{"compound": "non-crystalline In-Zn oxide of metal composition In:Zn = 5:1", "system": "O atom (bonded to 3 In and 1 Zn; 1.92 Å from the defect) at an O vacancy (charge +2; the missing O was bonded to 4 In; nearest metals In at 1.8 Å, In at 2.4 Å, In at 2.9 Å, In at 3.0 Å and Zn at 3.2 Å)", "method": "HSE06 on r2SCAN geometries", "remark": "such values missed their lab check; a learned potential made the glass", "NQCC C_Q for ¹⁷O [MHz]": 3.29}
{"compound": "a Ge dangling bond (backed by three O) near the interface of GeO2 on Ge(111)", "system": "5.9 Å into the amorphous GeO2 from interface 2, Fermi level at the VBM of Ge, against H2 molecules", "method": "HISS", "remark": "one site in one model; not checked against measurements", "defect formation energy from the H-passivated site, charge state 0 [eV]": 1.49, "defect formation energy from the H-passivated site, charge state -1 [eV]": 2.29}
{"compound": "wurtzite AlN with Y on 8.33% of the cation sites", "system": "(0001) film at -1% biaxial strain, one quasi-random Al44Y4N48 cell, uniform polarization reversal through the layered hexagonal structure", "method": "GGA-PBEsol", "P_s along c (ΔP/2) [μC/cm²]": 131.0}
{"compound": "non-crystalline In-Zn oxide of metal composition In:Zn = 1:3", "system": "O atom (bonded to 2 In and 2 Zn; to 1 In and 2 Zn without the defect; 3.68 Å from the defect) at an O vacancy (charge +2; the missing O was bonded to 4 Zn; nearest metals Zn at 1.5 Å, Zn at 1.9 Å, Zn at 2.8 Å, Zn at 2.9 Å and Zn at 3.0 Å)", "method": "LAK on r2SCAN geometries", "remark": "such values missed their lab check; a learned potential made the glass; includes a lasting rearrangement of the glass", "NQCC C_Q for ¹⁷O [MHz]": -1.23}
{"compound": "diamond cubic Si", "space_group": "Fd-3m", "system": "(N(Si) + Sn(Si)) complex, N↑ − N↓ equivalent to 1 μB at q = 0 and 0 μB at q = -1", "method": "HSE", "mass-weighted structural difference ΔQ = (Σ m_i ΔR_i²)^½ between charge states 0 and -1 [amu^½ Å]": 2.53, "maximum ionic displacement between the 0 and -1 charge states [Å]": 0.32}
{"compound": "wurtzite ZnO", "space_group": "P63mc", "system": "(N(O) + Na(Zn)) complex, charge +4, C1 symmetry, local vibrational mode: the highest of 5 found about its light atoms, mainly a stretch of O-N", "method": "PBEsol at r2SCAN's lattice", "remark": "its lab check passed, but had no case like this; further local modes may be missing", "ω_harm [cm^-1]": 1332}
{"compound": "SiHN(C(CH3)(NCH3))(CH3)* → Me-amd* + SiH* over NiSi(010), Ni/Si termination, axes b < a < c", "system": "Me-amd: N,N'-dimethylacetamidinate", "method": "RPBE//rev-vdW-DF2", "intrinsic activation energy of the surface step, from the adsorbed reactant [eV]": 0.34}
{"compound": "Ta solute at the Mo(110)∥BLG coincidence-lattice interface", "system": "1 solute per 1.12 nm², 16:22 surface-cell coincidence, twist 6.2°, graphene strain -0.1% and -2.6%", "method": "r2SCAN+rVV10", "remark": "not checked against measurements; an idealized interface, with no sites tried inside the graphene", "solute free-surface segregation energy, Mo fracture surface vs bulk Mo substitutional site (negative if favourable) [eV]": -0.03}
{"compound": "gas-phase protolysis Ru(C2H5)Cp(CO)2 + CH3SH → Ru(CH3S)Cp(CO)2 + C2H6", "method": "ωB97M-V//ωB97X-D3(BJ)", "Eckart-barrier tunneling enhancement factor at the highest saddle point at 100 °C": 1.9, "Eckart-barrier tunneling enhancement factor at the highest saddle point at 200 °C": 1.4, "Eckart-barrier tunneling enhancement factor at the highest saddle point at 300 °C": 1.3, "Eckart-barrier tunneling enhancement factor at the highest saddle point at 400 °C": 1.2}
{"compound": "single Bi atom adsorbed at the B step edge (triangular microfacet) of Au(111)", "method": "transition-state theory on RPBE with r2SCAN+rVV10's prefactor", "remark": "the same calculation in r2SCAN+rVV10 missed its lab check on barriers", "per-path rate constant for adatom hopping on the terrace at 25 °C [s⁻¹]": 6.1e+10}
{"compound": "a bilayer of ZrSSe (S-Zr-Se from the bottom) on ZrSe2 in AbC CaB stacking", "system": "sites lettered from the bottom, anions in capitals, strained to a common lattice", "method": "HSE06-D3(BJ) on r2SCAN+rVV10 geometries", "remark": "not checked against measurements", "out-of-plane potential difference (top minus bottom, in vacuum) [mV]": -64.3}
{"compound": "zinc-blende ZnSe", "space_group": "F-43m", "system": "vacancy of Se next to interstitial H, charge -1, C2v symmetry", "method": "HSE06 at r2SCAN's lattice", "remark": "the cell may be too small", "average H–Zn bond length (2 bonds of the defect H, 64-site supercell, single k-point) [Å]": 1.732}
{"compound": "hydroxylated (101) surface of α-cristobalite SiO2, 4.9 OH nm⁻², all single silanols", "system": "reaction O-Sb(OEt)2* → O-Sb(OH)(OEt)* + CH2=CH2 (alkene elimination; following O-H* + Sb(OEt)3 → O-Sb(OEt)2* + EtOH; the grafted Sb is bonded to one O of the surface), lateral cell area of 1.63 nm²", "method": "r2SCAN+rVV10", "remark": "not checked against measurements", "forward reaction barrier, E_a,fwd [eV]": 2.17, "reverse reaction barrier relative to the adsorbed product state [eV]": 1.27}
{"compound": "amorphous InGaZnO4 bearing 6.9 OH groups per square nanometer", "system": "N atom (in C12H33N4Zr; bonded to 2 C and Zr; one of 2 alike) of reacted Zr(NEtMe)4 (turned into C12H33N4Zr (with H from the slab, on Ga and O)), adsorbed at a surface density of 0.43 × 10¹⁴ per cm²", "method": "r2SCAN ΔSCF on r2SCAN+rVV10 geometries", "remark": "its lab check passed, but had no case like this; one small patch, and a learned potential made the glass; the surface is metastable, as it has a lower form; other products may be lower", "E_B(N 1s) (adsorbate-free surface E_vac = 0, calibrated to one experimental line) [eV]": 401.84}
{"compound": "gas-phase reaction Ir(Me-amd)(CO)2 + Si2H6 → Ir(Me-amd)(SiH3)2(CO)2", "system": "Me-amd: N,N'-dimethylacetamidinate", "method": "transition-state theory with Eckart tunneling on PBE0-D3(BJ)//ωB97X-D3(BJ)", "remark": "the same calculation in ωB97M-V missed its lab check on rates; may be far slower at low pressure", "log10 of the high-pressure-limit rate constant (cm³ molecule⁻¹ s⁻¹) at 100 °C": -20.3, "log10 of the high-pressure-limit rate constant (cm³ molecule⁻¹ s⁻¹) at 200 °C": -19.2, "log10 of the high-pressure-limit rate constant (cm³ molecule⁻¹ s⁻¹) at 300 °C": -18.5, "log10 of the high-pressure-limit rate constant (cm³ molecule⁻¹ s⁻¹) at 400 °C": -18.0}
{"compound": "Al3Cu2", "space_group": "P-3m1", "system": "Cl(i) center, after kicking one copper atom out of its site", "method": "RPBE", "remark": "not checked against measurements; a lower pair with a displaced host atom isn't counted", "relative formation energy of Cl (most stable site = 0) under extreme Cu-rich conditions, at which a native defect forms at no energy cost [eV]": 0.00, "relative formation energy of Cl (most stable site = 0) under extreme Al-rich conditions, at which a native defect forms at no energy cost [eV]": 0.22, "formation energy above that of the most favorable Cl site, for chemical potentials at the middle of their allowed range [eV]": 0.06}
{"compound": "amorphous In-Ga-Zn oxide (In:Ga:Zn = 2:1:2)", "system": "In atom (bonded to 5 O; 3.86 Å from the defect) at interstitial H (charge -1; as a hydroxyl; nearest metals Ga at 2.3 Å, Ga at 2.5 Å, Ga at 2.6 Å, Zn at 2.6 Å and In at 2.6 Å)", "method": "HSE06 on r2SCAN geometries", "remark": "such values missed their lab check, which had only other elements; a learned potential made the glass; metals trap two of the electrons, and in HSE06 such forms are almost never as stable as charge +1; includes a lasting rearrangement of the glass; the sign means little, as η is near 1", "¹¹⁵In quadrupolar coupling constant C_Q [MHz]": -172}
{"compound": "single Au adatom at a close-packed step on the Ni(100) surface", "method": "transition-state theory on RPBE", "remark": "the same calculation in r2SCAN+rVV10 missed its lab check on barriers; the prefactor is assumed, and may be tenfold off", "step-edge exchange rate per path for adatom descent at 25 °C [s⁻¹]": 3.9e-05, "step-edge exchange rate per path for adatom descent at 100 °C [s⁻¹]": 0.085, "step-edge exchange rate per path for adatom descent at 250 °C [s⁻¹]": 550, "step-edge exchange rate per path for adatom descent at 400 °C [s⁻¹]": 71000}
{"compound": "Mo", "space_group": "Im-3m", "system": "Mn-Mn pair (Mn on Mo's site), 108-site supercell", "method": "RPBE on rescaled r2SCAN geometries", "remark": "the same calculation in r2SCAN missed its lab check on indium's pairs in Cu and Ag; the functionals find different magnetic states", "binding energy E_b in the most energetically favorable arrangement identified (positive values indicate attraction) [eV]": 0.079}
{"compound": "monoclinic ZrO2", "system": "(Ta(Zr) + Y(Zr)) complex, ground-state structure at each charge state q", "method": "DD-r2SCAN", "remark": "not checked against measurements", "relaxation volume in charge state -1 with the Fermi level at the valence band maximum [Å3]": 4.9, "charge-state -1 relaxation volume, Fermi level pinned to the conduction band edge [Å3]": 4.6}
{"compound": "the aqueous oxidation of the Ge-Sn bond of GeH2(OH)-SnH3 (a cluster model of GeSn) by H2O2", "system": "3 further explicit waters, etchant at 1 mol/L, multistep oxidation", "method": "ωB97M-V/SMD//B3LYP-D4", "remark": "this method missed its lab check", "ΔG of the reactant complex vs. separated reactants (25 °C) [kJ mol⁻¹]": 23.2, "free energy of TS1 with respect to the isolated reactants at 25 °C (Ge–O formation with 2 H transfers) [kJ mol⁻¹]": 95.9, "Gibbs free energy of the intermediate (adduct) relative to the separated reactants at 25 °C [kJ mol⁻¹]": 93.0, "Gibbs energy at 25 °C of the 2nd TS (forming bond Sn–O, breaking bonds Ge–Sn and O–O) minus that of the separated reactants [kJ mol⁻¹]": 128.2, "relative free energy of the product complex (PC) at 25 °C, with the sum of the isolated reactants set to zero [kJ mol⁻¹]": -342.2}
{"compound": "rhombohedral TiBaO3", "system": "Mn(Ti) center", "method": "DD-RSH-CAM", "remark": "a further charge may be stable; this method missed its lab check", "most positive stable charge state [e]": 3}
{"compound": "RhAl", "space_group": "Pm-3m", "system": "dissolved Pd, rich limits set by the pure elements or spontaneous vacancies, ignoring other compounds", "method": "RPBE on r2SCAN geometries", "remark": "the same calculation in r2SCAN missed its lab check; this route is in doubt", "equilibrium activation energy Q for diffusion via Rh vacancies in the Rh-rich limit, measured from its lowest-energy site [eV]": 5.23, "Al-rich equilibrium activation enthalpy of diffusion via V_Rh, with its most stable site as the zero of energy [eV]": 3.01}
{"compound": "BSG oxide with a 4:15 B-to-Si atomic ratio (simulation cell Si30B8O72)", "system": "one H2O molecule, site of lowest insertion energy in one supercell, nearest atom of the unperturbed glass 2.08 Å from its center, tightest contact O–B 1.71 Å", "method": "PBE0-D3(BJ) on r2SCAN+rVV10 geometries", "remark": "not checked against measurements; the glass is a bond-switching model", "incorporation energy E_inc (free-gas reference, negative means bound) [eV]": -0.49}